Calculated properties

Crystal, Space group, System, experimental value, Theory, Remark, Result
CaCu2Al, #194, "neutral Cu vacancy (V_Cu), 32-atom cell, chemical potentials of the pure elements", -, SevenNet-l3i5 (machine-learned potential), -, ΔE_f 0.69 eV
W2Mo4C5Si, P3m1, -, -, r2SCAN+SOC, -, formation energy -0.14 eV per atom
stannite Cu2ZnGeS4, #121, "W incorporated on the Ge sublattice (W_Ge), 1 of 4 replaced", "undoped Cu2ZnGeS4 (stannite, I-42m): band gap = 2.25 eV (300 K, direct)", HSEsol, -, calculated maximum bandgap in the neighbourhood of the Fermi energy 0.872 eV; calculated electronic gap between occupied and empty levels 0.872 eV; net μ_spin per cell 2 Bohr magnetons
TaPt4, #12, "neutral Ta vacancy (V_Ta), calculated in a cell of 30 atoms", -, GGA-PBEsol, doubtful: it relaxed to a cell whose proportions differ from the given one's by over 8%, density of states N(E) averaged over approximately E_F ± 0.4 eV 1.003 states/eV per atom
Y2ZnSn, #11, "(010) slab, 6.3-Å-thick slab", -, HSE, -, WF 3.47 eV
AgBi2O3F, P21/m, "(010) surface, 3.5 Å film", -, SevenNet-l3i5+D3(BJ) (machine-learned potential), -, surface formation energy 0.50 J/m²
FeCuO3, R-3, "neutral O vacancy, 40-atom cell", -, r²SCAN, not the ground state, net μ_spin per cell 26 Bohr magnetons; maximum local spin moment 2.969 Bohr magnetons
B-Ta2O5, -, "(001) slab, 13.4-Å-thick slab", bulk Ta2O5 (phase not stated): band gap = 3.9 eV, HSEsol, -, calculated VBM–CBM gap 4.23 eV
bcc Ta, -, -, "a = 3.3 Å (bcc, 298 K)", GGA-PBEsol, -, a 3.281 Å
Zr6C2N, -, "film with its surfaces parallel to the (101) planes, ~10 Å slab cut parallel to {301} of the tetragonal parent structure, with B occupying the outermost C sites", -, GGA-PBEsol, -, average nearest-neighbor distance ⟨d_NN⟩ 2.250 Å; vertical height h between the lowest and highest atoms 8.022 Å; distance from a substituent to the closest unsubstituted atom of the slab 2.305 Å
CdHgTe2, Pnma, "(001) surface, 6.0 Å film", -, GGA-PBEsol, -, average nearest-neighbor distance ⟨d_NN⟩ 2.776 Å; extent of the slab's atomic coordinates along the surface normal 4.003 Å; shortest interatomic distance d_min 2.767 Å
Pt2AuCu9, P4/mmm, "neutral Cu vacancy (site 2 of 4), 48-atom cell", -, HSE, -, density of states N(E) averaged over approximately E_F ± 0.4 eV 0.214 states/eV per atom